DFT results

With r2SCAN+SOC, we obtain for ordered In0.75Al0.25As (space group Pmm2, No. 25) a mean atomic volume of 26.9 Å3/atom. With SCAN, we obtain for LiBa4B3N6 (space group Im-3m, No. 229) a computed direct gap E_g,dir of 2.981 eV. With r²SCAN, we obtain for GaAl2As3 (space group Cmc21) a ρ of 4.221 g/cm3, a ⟨d_NN⟩ of 2.454 Å, a lattice constant a of 4.003 Å, a lattice parameter b of 20.79 Å, a c-axis length of 6.590 Å and a mean bond length between the As site and its 4 nearest neighbours of 2.457 Å. With GFN1-xTB (tight binding), we obtain for ordered Ga0.4Al0.6P0.6As0.4 (space group R3m, No. 160) a bulk modulus K of 65 GPa.